First-principles data

DFT-PBE predicts that monoclinic Sr2InTaO6 (C2/m) (+2% biaxial strain in the (100) plane) has a strain energy per atom of 9.056 meV per atom and a mean in-plane normal stress in the tension-positive convention of 5.202 GPa. PET-OMat-S (machine-learned potential) predicts that orthorhombic SnWO5 (Pmn2_1) (+3% uniaxial strain along [100]) (remark: doubtful) has a strain energy per atom of 8.630 meV per atom and a longitudinal stress in uniaxial tension (+) or compression (−) of 6.140 GPa.